Q: What does RPBE//rev-vdW-DF2 give for the splitting of surface-bound SiI$_{3}$CH$_{2}$CHCH$_{2}$ into surface-bound SiI$_{2}$CH$_{2}$CHCH$_{2}$ and one iodine adatom on the nickel/silicon-terminated (010) face of NiSi (b the shortest axis, c the longest) (remark: not checked against measurements)?
A: The surface reaction energy ΔE, each adsorbate in its own cell is -1.40 eV.

Q: What does LAK on r2SCAN geometries give for a Zn atom (bonded to 4 O; 3.96 Å from the defect) at an O vacancy holding two H (charge 0; as two H on metals; the missing O was bonded to 2 Ga and 1 Zn; nearest metals Zn at 1.7 Å, Ga at 1.9 Å, Ga at 2.1 Å, Ga at 3.1 Å and Zn at 3.3 Å) in amorphous InGaZnO_x (In/Ga/Zn molar ratio 1/2/1) (remark: such values missed their lab check; a learned potential made the glass)?
A: The ⁶⁷Zn NQCC (C_Q) is 32.6 MHz.

Q: What does r2SCAN + T-matrix and Boltzmann transport give for Br on C's site in 3C-SiC (F-43m) (charge +1, no free-carrier scattering, 1e20 defects/cm³) (remark: this method missed its lab check on dopants that give free carriers; the defect's scattering is probably a little low; may not be converged in the phonon mesh)?
A: The phonon heat conductivity at a temperature of 200 K is 275 W/m-K, the phonon heat conductivity at a temperature of 400 K is 162 W/m-K and the phonon heat conductivity at a temperature of 600 K is 117 W/m-K.

Task: estimate the ωB97X-D3(BJ) result for an intermediate of the gas-phase ligand exchange TaI5 + TiCl4 → TaClI4 + TiCl3I (singlet, with both the old and the new bonds).
Answer: r(Ta–I) of the scissile bond 2.79 Å, Mayer bond index of the Ta-I bond that the reaction cleaves 0.78, r(Ti–Cl) of the scissile bond 2.56 Å, Mayer bond index of the Ti-Cl bond that the reaction cleaves 0.47, Ta–Cl distance (bond formed in the reaction) 2.45 Å and Mayer bond order of the Ta–Cl bond formed in the reaction 0.74

Q: What does r2SCAN give for P diffusion along the coincidence interface of Cu(111) with β-Si3N4(0001) (matched at 9:1 surface cells, rotated by 0°, Si3N4 strained by -0.3% and -0.3%) (remark: this method missed its lab check; an idealized interface)?
A: The energy difference between substitutional P and the most stable state of P there is 0.00 eV, the excess energy of the P_Cu–V_Cu defect complex over the most favorable P state there is 0.60 eV and the E(P interstitial or interstitialcy) − E(most stable P state there) is 0.46 eV.

Q: What does HSE06 give for interstitial O in a stack of monoclinic HfO2(010) between TiN(001) electrodes with 7.5 more O per nm² (8.1 Å from the electrode's outer plane at interface 1, in the monoclinic HfO2, 9.4×10¹³ per cm²) (remark: one site in one model; a lone defect's would differ; far spins add noise; only one void was searched; not checked against measurements)?
A: The E$_{form}$ (E$_{F}$ = electrode Fermi level, μ referenced to molecular O$_{2}$) is -0.06 eV.

Q: What does r2SCAN+rVV10 give for a gain peak (mostly the symmetric N-H stretch of weakly hydrogen-bonded NH2 bonded to Si) in the infrared difference spectrum (after less before, reacting groups only, field normal to the surface, 20 cm-1 line width) of the step N-H* + Ru(EtCp)(dmpd) → N-Ru(EtCp)* + Hdmpd (dmpd = 2,4-dimethylpentadienyl) on β-Si$_{3}$N$_{4}$(0001) with NH$_{2}$ and NH coverages of 6.0 and 6.0 nm⁻² (lateral cell size 1.5 nm²) (remark: not checked against measurements; the product may have lower forms)?
A: The IR band strength gained per cell, quoted for a single line with the same peak height is 20 km/mol.

Task: estimate the DD-r2SCAN result for an Al-on-N antisite in wurtzite AlN (P6$_{3}$mc) (spin state with total moment 1 μB for defect charge -1 and 0 μB for defect charge -2) (remark: such values missed their lab check).
Answer: Franck–Condon relaxation energy in charge state -1 after a vertical transition from charge state -2 0.70 eV, Huang–Rhys factor for lattice relaxation after the charge-state change -2 → -1, evaluated in charge state -1 13, ħΩ (charge -1, -1/-2 configuration coordinate) 44 meV, Franck–Condon relaxation energy in charge state -2 after a vertical transition from charge state -1 0.69 eV, Huang–Rhys factor for lattice relaxation after the charge-state change -1 → -2, evaluated in charge state -2 13 and ħΩ (charge -2, -1/-2 configuration coordinate) 44 meV

Task: estimate the rev-vdW-DF2 result for the band of the symmetric Mo-O stretch of O bonded to Mo and Rh (one mode per cell) at the reacting site before the step MoO2Cl* → MoO2* + Cl* (earlier: MoO2Cl2 dissociates at its bond to Cl) on clean (111) surface of rhodium (lateral cell size 1.0 nm²) (remark: not checked against measurements).
Answer: IR intensity per cell with the field normal to the surface 1.1 km/mol

Task: estimate the r2SCAN on HSE06 geometries result for a pair made of Mg-site Ga and Mg-site Na in rock salt MgO (charge -1, spin 1/2, about C2v symmetry, nucleus: O with 5 Mg at 2.03 to 2.10 Å and 1 Ga at 2.29 Å, 2.29 Å from the atom with the most spin, mean of 2 alike) (remark: this charge is never the stable one; in a test radical the isotropic part was over 25% off the all-electron value).
Answer: isotropic hyperfine parameter a for ¹⁷O -121 MHz and ¹⁷O dipolar hyperfine coupling T (A∥ = a$_{iso}$ + 2T) -10.7 MHz

Q: What does DD-r2SCAN + one-dimensional multiphonon theory with HSE06 coupling give for Hg on Al's site in alpha-Al2O3 (R-3c) (net spin 1 μB at charge -2 and 0 μB at charge -3) (remark: such values missed their lab check badly, and real capture can be far faster)?
A: The σ$_{n}$(T = 300 K) for direct multiphonon capture of an electron at a defect of charge -2 is 2.5e-17 cm².

Q: What does r2SCAN+rVV10 give for the reaction GeCl4(g) → GeCl3* + Cl* (dissociative adsorption) at neighbouring atoms of two dimers in one row (bare Si and bare Si) on otherwise H-terminated Si(001)-(2×1) (2.36 nm² slab cell)?
A: The Ge-Si internuclear distance across the new bond in the optimized product structure is 2.39 Å and the Cl-Si internuclear distance across the new bond in the optimized product structure is 2.08 Å.

Q: What does RPBE on rescaled rev-vdW-DF2 geometries give for Rh in place of one Pt atom 2.3 Å below the Pt(111) surface (remark: the same calculation in rev-vdW-DF2 missed its lab check on pure metals)?
A: The formation energy of substitutional Rh on the Pt site (referenced to the elemental solids) is -0.06 eV and the energy change on moving the impurity to this site from an equivalent site 4.6 Å below the surface is 0.00 eV.

Q: What does transition-state theory on RPBE with r2SCAN+rVV10's prefactor give for a single Sn adatom on Au(111) (remark: the same calculation in r2SCAN+rVV10 missed its lab check on barriers; only a scale, as the barrier is under 3 kT)?
A: The k$_{hop}$ per path along the easiest direction (T = 100 °C) is 1.1e+11 s⁻¹, the k$_{hop}$ per path along the easiest direction (T = 250 °C) is 2.5e+11 s⁻¹ and the k$_{hop}$ per path along the easiest direction (T = 400 °C) is 3.8e+11 s⁻¹.

Task: estimate the binary-encounter-Bethe (BEB) theory on G0W0 levels//ωB97X-D3(BJ) result for gaseous BCl2(SMe) (name: dichloro(methanethiolato)borane) (remark: not checked against measurements).
Answer: electron-impact TICS at 100 eV 14.6 Å², electron-impact TICS at 200 eV 11.2 Å², electron-impact TICS at 500 eV 6.36 Å² and electron-impact TICS at 1000 eV 3.81 Å²

Task: estimate the LAK on r2SCAN geometries result for an O atom (bonded to 1 In and 2 Ga; 2.58 Å from the defect) at an O vacancy (charge +2; the missing O was bonded to 2 In and 1 Ga; nearest metals In at 2.2 Å, In at 2.3 Å, Ga at 2.8 Å, Ga at 3.3 Å and Ga at 3.5 Å) in amorphous InGaO_x (In/Ga = 1/2) (remark: such values missed their lab check; a learned potential made the glass; includes a lasting rearrangement of the glass).
Answer: ¹⁷O quadrupole coupling C_Q (eQV_zz/h) 5.76 MHz